First-principles data

Formula; Case; Theory; Remark; Result
amorphous In-Ga oxide (In:Ga = 1:2); "In atom (neighbours O at 2.05, 2.12, 2.13, 2.13 and 2.32 Å; nearest metal In at 3.35 Å; 3.89 Å from the defect) at an O vacancy holding one H (charge 0; as H on metal; the missing O was bonded to 3 In and 1 Ga; nearest metals Ga at 1.8 Å, In at 2.2 Å, In at 2.4 Å, In at 2.8 Å and Ga at 3.0 Å)"; LAK on r²SCAN geometries; "not checked against measurements; a learned potential made the glass; the isotropic part lacks core polarization; this form is never the stable one in HSE06"; "a_iso(¹¹⁵In) 66.1 MHz; ¹¹⁵In hyperfine interaction along the principal axis of weakest coupling 64.0 MHz; principal ¹¹⁵In hyperfine coupling constant of intermediate magnitude 64.1 MHz; principal ¹¹⁵In hyperfine coupling constant of greatest magnitude 70.1 MHz"
a-In-Ga-O (cation ratio In:Ga = 2:1); "In atom (neighbours O at 2.06, 2.09, 2.13, 2.15 and 2.18 Å; nearest metal Ga at 2.88 Å; 4.7 Å from the defect) at an O vacancy holding one H (charge 0; as H on metal; the missing O was bonded to 2 In and 1 Ga; nearest metals In at 1.9 Å, In at 2.0 Å, Ga at 2.7 Å, In at 3.4 Å and In at 3.6 Å)"; r2SCAN; "not checked against measurements; a learned potential made the glass; it may ionize in a larger cell; this method's Ga and In couplings were 30 to 70% too small in two measured radicals; the isotropic part lacks core polarization; this form is never the stable one in HSE06"; "a_iso(¹¹⁵In) 138 MHz; ¹¹⁵In hyperfine interaction along the principal axis of weakest coupling 137 MHz; principal ¹¹⁵In hyperfine coupling constant of intermediate magnitude 138 MHz; principal ¹¹⁵In hyperfine coupling constant of greatest magnitude 140 MHz"
amorphous InGaZnO4 of low density (4.75 g/cm³); "In atom (neighbours O at 2.06, 2.09, 2.11 and 2.12 Å; nearest metal Ga at 3.12 Å; 2.24 Å from the defect) at an O vacancy (charge +1; the missing O was bonded to 3 In; nearest metals In at 2.0 Å, In at 2.2 Å, In at 2.3 Å, Ga at 3.3 Å and Ga at 3.7 Å)"; HSE06 on r²SCAN geometries; "not checked against measurements; a learned potential made the glass; this method's Ga and In couplings were 30 to 70% too small in two measured radicals; the isotropic part lacks core polarization; this form is never the stable one in HSE06"; "a_iso(¹¹⁵In) 448 MHz; ¹¹⁵In hyperfine interaction along the principal axis of weakest coupling 432 MHz; principal ¹¹⁵In hyperfine coupling constant of intermediate magnitude 435 MHz; principal ¹¹⁵In hyperfine coupling constant of greatest magnitude 476 MHz"
amorphous oxide with a metal composition of In:Ga:Zn = 1:3:2; "In atom (neighbours O at 2.08, 2.13, 2.18, 2.20 and 2.22 Å; nearest metal Zn at 3.04 Å; 3.1 Å from the defect) at interstitial H (charge 0; as H on metal; nearest metals In at 2.2 Å, Ga at 2.7 Å, Ga at 2.9 Å, Zn at 3.0 Å and Zn at 3.0 Å)"; HSE06 on r²SCAN geometries; "a learned potential made the glass; this method's Ga and In couplings were 30 to 70% too small in two measured radicals; the isotropic part lacks core polarization; this form is never the stable one in HSE06"; "a_iso(¹¹⁵In) -20.9 MHz; ¹¹⁵In hyperfine interaction along the principal axis of weakest coupling -20.4 MHz; principal ¹¹⁵In hyperfine coupling constant of intermediate magnitude -20.8 MHz; principal ¹¹⁵In hyperfine coupling constant of greatest magnitude -21.3 MHz"
a-In-Ga-O (cation ratio In:Ga = 1:1); "In atom (neighbours O at 2.09, 2.11, 2.11, 2.19 and 2.34 Å; nearest metal In at 3.05 Å; 2.17 Å from the defect) at an O vacancy (charge +1; the missing O was bonded to 2 In and 1 Ga; nearest metals Ga at 2.0 Å, In at 2.1 Å, In at 2.2 Å, Ga at 3.7 Å and In at 3.7 Å)"; HSE06 on r²SCAN geometries; "not checked against measurements; a learned potential made the glass; this method's Ga and In couplings were 30 to 70% too small in two measured radicals; the isotropic part lacks core polarization; this form is never the stable one in HSE06"; "a_iso(¹¹⁵In) 549 MHz; ¹¹⁵In hyperfine interaction along the principal axis of weakest coupling 526 MHz; principal ¹¹⁵In hyperfine coupling constant of intermediate magnitude 527 MHz; principal ¹¹⁵In hyperfine coupling constant of greatest magnitude 593 MHz"
amorphous In-Ga-Zn oxide (In:Ga:Zn = 3:1:2); "In atom (neighbours O at 2.08, 2.10, 2.13, 2.16, 2.21 and 2.47 Å; nearest metal In at 3.12 Å; 5.01 Å from the defect) at an O vacancy (charge +1; the missing O was bonded to 2 In, 1 Ga and 1 Zn; nearest metals In at 1.7 Å, In at 1.9 Å, Ga at 2.2 Å, Zn at 3.0 Å and Ga at 3.4 Å)"; r2SCAN; "not checked against measurements; a learned potential made the glass; it may ionize in a larger cell; this method's Ga and In couplings were 30 to 70% too small in two measured radicals; the isotropic part lacks core polarization; this form is never the stable one in HSE06"; "a_iso(¹¹⁵In) 48.0 MHz; ¹¹⁵In hyperfine interaction along the principal axis of weakest coupling 46.2 MHz; principal ¹¹⁵In hyperfine coupling constant of intermediate magnitude 46.5 MHz; principal ¹¹⁵In hyperfine coupling constant of greatest magnitude 51.2 MHz"
amorphous oxide with a metal composition of In:Ga:Zn = 2:1:1; "In atom (neighbours O at 2.16, 2.21, 2.22, 2.24, 2.25 and 2.29 Å; nearest metal Ga at 3.13 Å; 4.91 Å from the defect) at an O vacancy (charge +1; the missing O was bonded to 1 In, 1 Ga and 1 Zn; nearest metals Zn at 1.7 Å, Ga at 2.0 Å, In at 2.2 Å, Ga at 2.8 Å and Zn at 3.5 Å)"; r2SCAN; "not checked against measurements; a learned potential made the glass; it may ionize in a larger cell; this method's Ga and In couplings were 30 to 70% too small in two measured radicals; the isotropic part lacks core polarization; this form is never the stable one in HSE06"; "a_iso(¹¹⁵In) 51.0 MHz; ¹¹⁵In hyperfine interaction along the principal axis of weakest coupling 49.5 MHz; principal ¹¹⁵In hyperfine coupling constant of intermediate magnitude 49.8 MHz; principal ¹¹⁵In hyperfine coupling constant of greatest magnitude 53.6 MHz"
a-In-Zn-O (cation ratio In:Zn = 2:1); "In atom (neighbours O at 2.06, 2.10, 2.11, 2.12 and 2.17 Å; nearest metal Zn at 3.05 Å; 4.15 Å from the defect) at an O vacancy holding two H (charge +1; as two H on metals; the missing O was bonded to 3 In and 1 Zn; nearest metals In at 2.2 Å, In at 2.2 Å, In at 2.5 Å, Zn at 2.6 Å and In at 3.3 Å)"; LAK on r²SCAN geometries; "a learned potential made the glass; the structure isn't a minimum in HSE06; the isotropic part lacks core polarization; this form is never the stable one in HSE06"; "a_iso(¹¹⁵In) -58.4 MHz; ¹¹⁵In hyperfine interaction along the principal axis of weakest coupling -56.3 MHz; principal ¹¹⁵In hyperfine coupling constant of intermediate magnitude -59.2 MHz; principal ¹¹⁵In hyperfine coupling constant of greatest magnitude -59.8 MHz"
amorphous oxide with a metal composition of In:Ga:Zn = 1:3:6; "In atom (neighbours O at 2.07, 2.10, 2.21, 2.21 and 2.21 Å; nearest metal Ga at 3.01 Å; 4.43 Å from the defect) at an O vacancy (charge +1; the missing O was bonded to 1 Ga and 3 Zn; nearest metals Zn at 1.7 Å, Zn at 1.7 Å, Zn at 2.5 Å, Ga at 2.8 Å and Zn at 3.1 Å)"; LAK on r²SCAN geometries; "not checked against measurements; a learned potential made the glass; the isotropic part lacks core polarization; this form is never the stable one in HSE06"; "a_iso(¹¹⁵In) 19.4 MHz; ¹¹⁵In hyperfine interaction along the principal axis of weakest coupling 18.7 MHz; principal ¹¹⁵In hyperfine coupling constant of intermediate magnitude 19.4 MHz; principal ¹¹⁵In hyperfine coupling constant of greatest magnitude 20.2 MHz"
amorphous oxide with a metal composition of In:Ga:Zn = 1:4:1; "In atom (neighbours O at 2.10, 2.18, 2.32 and 2.35 Å; H at 2.04 Å; nearest metal Ga at 2.95 Å; 1.84 Å from the defect) at an O vacancy holding one H (charge 0; as H on metal; the missing O was bonded to 1 In, 1 Ga and 1 Zn; nearest metals Ga at 1.7 Å, In at 1.8 Å, Zn at 2.1 Å, Ga at 3.5 Å and Zn at 3.6 Å)"; LAK on r²SCAN geometries; "not checked against measurements; a learned potential made the glass; it may ionize in a larger cell; the isotropic part lacks core polarization; this form is never the stable one in HSE06"; "a_iso(¹¹⁵In) 1593 MHz; ¹¹⁵In hyperfine interaction along the principal axis of weakest coupling 1530 MHz; principal ¹¹⁵In hyperfine coupling constant of intermediate magnitude 1543 MHz; principal ¹¹⁵In hyperfine coupling constant of greatest magnitude 1706 MHz"
amorphous oxide with a metal composition of In:Ga:Zn = 2:1:3; "In atom (neighbours O at 2.07, 2.16, 2.26, 2.29 and 2.60 Å; nearest metal Zn at 2.97 Å; 1.76 Å from the defect) with the most spin in its sphere at an O vacancy (charge +1; the missing O was bonded to 2 In and 2 Zn; nearest metals In at 1.8 Å, Zn at 1.8 Å, Zn at 2.4 Å, In at 2.4 Å and Zn at 3.7 Å)"; r2SCAN; "not checked against measurements; a learned potential made the glass; it may ionize in a larger cell; this method's Ga and In couplings were 30 to 70% too small in two measured radicals; the isotropic part lacks core polarization; this form is never the stable one in HSE06"; "a_iso(¹¹⁵In) 3213 MHz; ¹¹⁵In hyperfine interaction along the principal axis of weakest coupling 3134 MHz; principal ¹¹⁵In hyperfine coupling constant of intermediate magnitude 3136 MHz; principal ¹¹⁵In hyperfine coupling constant of greatest magnitude 3370 MHz"
a-In-Zn-O (cation ratio In:Zn = 1:1); "In atom (neighbours O at 2.13, 2.14, 2.15, 2.21, 2.23 and 2.40 Å; nearest metal Zn at 3.01 Å; 3.5 Å from the defect) at an O vacancy (charge +1; the missing O was bonded to 3 In; nearest metals In at 1.9 Å, In at 2.1 Å, In at 2.7 Å, Zn at 3.0 Å and Zn at 3.3 Å)"; LAK on r²SCAN geometries; "not checked against measurements; a learned potential made the glass; the isotropic part lacks core polarization; this form is never the stable one in HSE06"; "a_iso(¹¹⁵In) -29.4 MHz; ¹¹⁵In hyperfine interaction along the principal axis of weakest coupling -29.2 MHz; principal ¹¹⁵In hyperfine coupling constant of intermediate magnitude -29.4 MHz; principal ¹¹⁵In hyperfine coupling constant of greatest magnitude -29.7 MHz"
amorphous In-Ga-Zn oxide (In:Ga:Zn = 3:1:1); "In atom (neighbours O at 2.06, 2.09, 2.14, 2.21 and 2.35 Å; nearest metal Ga at 2.92 Å; 2.71 Å from the defect) at an O vacancy (charge +1; the missing O was bonded to 3 In and 1 Zn; nearest metals In at 2.1 Å, In at 2.3 Å, Zn at 2.6 Å, In at 2.7 Å and Zn at 2.9 Å)"; LAK on r²SCAN geometries; "not checked against measurements; a learned potential made the glass; it may ionize in a larger cell; the isotropic part lacks core polarization; this form is never the stable one in HSE06"; "a_iso(¹¹⁵In) 192 MHz; ¹¹⁵In hyperfine interaction along the principal axis of weakest coupling 190 MHz; principal ¹¹⁵In hyperfine coupling constant of intermediate magnitude 191 MHz; principal ¹¹⁵In hyperfine coupling constant of greatest magnitude 197 MHz"
a-In-Ga-O (cation ratio In:Ga = 1:5); metal with the most spin at an O vacancy (charge +1); r2SCAN; "not checked against measurements; a learned potential made the glass; this method's Ga and In couplings were 30 to 70% too small in two measured radicals; the isotropic part lacks core polarization; such forms are almost never the stable ones; some sites may ionize in a larger cell"; "isotropic ¹¹⁵In hyperfine coupling (mean over 4 sites where that is In) 2930 MHz; ¹¹⁵In contact hyperfine constant (min over sites where that atom is In, N = 4) 2028 MHz; A_iso(¹¹⁵In) (max. of 4 sites where that metal is In) 3815 MHz; scatter (1σ) of the isotropic ¹¹⁵In hyperfine coupling (over 4 sites where that is In) 735 MHz"
amorphous oxide with a metal composition of In:Ga:Zn = 2:1:2; "In atom (neighbours O at 2.16, 2.20, 2.21 and 2.21 Å; nearest metal Zn at 3.07 Å; 1.97 Å from the defect) with the most spin in its sphere at an O vacancy (charge +1; the missing O was bonded to 3 In and 1 Zn; nearest metals In at 2.0 Å, Zn at 2.1 Å, In at 2.2 Å, In at 2.6 Å and Zn at 3.6 Å)"; LAK on r²SCAN geometries; "not checked against measurements; a learned potential made the glass; the isotropic part lacks core polarization; this form is never the stable one in HSE06"; "a_iso(¹¹⁵In) 3584 MHz; ¹¹⁵In hyperfine interaction along the principal axis of weakest coupling 3489 MHz; principal ¹¹⁵In hyperfine coupling constant of intermediate magnitude 3490 MHz; principal ¹¹⁵In hyperfine coupling constant of greatest magnitude 3774 MHz"
amorphous oxide with a metal composition of In:Ga:Zn = 3:2:1; "In atom (neighbours O at 2.06, 2.07, 2.10, 2.10 and 2.48 Å; nearest metal Ga at 3.02 Å; 2.33 Å from the defect) at an O vacancy (charge +1; the missing O was bonded to 3 In and 1 Ga; nearest metals Ga at 1.5 Å, In at 1.9 Å, In at 2.3 Å, In at 2.9 Å and Ga at 3.7 Å)"; r2SCAN; "not checked against measurements; a learned potential made the glass; this method's Ga and In couplings were 30 to 70% too small in two measured radicals; the isotropic part lacks core polarization; this form is never the stable one in HSE06"; "a_iso(¹¹⁵In) -21.4 MHz; ¹¹⁵In hyperfine interaction along the principal axis of weakest coupling -14.7 MHz; principal ¹¹⁵In hyperfine coupling constant of intermediate magnitude -24.6 MHz; principal ¹¹⁵In hyperfine coupling constant of greatest magnitude -25.0 MHz"